r2SCAN+rVV10 predicts that the 121Sb Mössbauer spectrum of Sb2Se3 [C2/m] has an average isomer shift relative to InSb of -6.43 mm/s. r2SCAN+rVV10 predicts that the Mössbauer signal from 121Sb nuclei in SbSe2 [Cm, no. 8] has an average isomer shift relative to InSb of -6.31 mm/s. r²SCAN gives the 121Sb Mössbauer spectrum of TaNbSb4 [Cm] an average isomer shift relative to InSb of 0.24 mm/s. r2SCAN+rVV10 gives the Mössbauer signal from 121Sb nuclei in InGaAlSb3 [Imm2, no. 44] an average isomer shift relative to InSb of 0.88 mm/s. r2SCAN+rVV10 gives the Mössbauer signal from 121Sb nuclei in BaCuSb2 [P4/nmm, no. 129] an average isomer shift relative to InSb of -0.31 mm/s. r²SCAN gives the Mössbauer signal from 121Sb nuclei in Mg2CuAuSb2 [Pm, no. 6] an average isomer shift relative to InSb of 0.94 mm/s. r²SCAN gives the Mössbauer signal from 121Sb nuclei in La21Cr8C12Sb7 [Fm-3m, no. 225] an average isomer shift relative to InSb of 1.37 mm/s. r2SCAN+rVV10 predicts that the Mössbauer signal from 121Sb nuclei in NiRu3Sb12 [R-3, no. 148] has an average isomer shift relative to InSb of -0.61 mm/s.